Compound; System; Theory; Remark; Shortest Re-Re bond length in the cluster [angstrom]; Distance to the nearest surface N atom [angstrom]; net atomic charge summed over the cluster, Bader method [e]; sum of the Hirshfeld spin moments of the cluster atoms [μB]; Adhesion energy from a single-point free-cluster reference at the supported geometry (positive if bound) [eV]
Re_5 cluster on β-Si3N4(10-10) with 4.5 NH2 and 4.5 NH groups per nm²; energetically best mounded or standing shape; r2SCAN+rVV10; may include a change of the surface itself; 2.27; 2.22; -0.04; 1.1; 5.55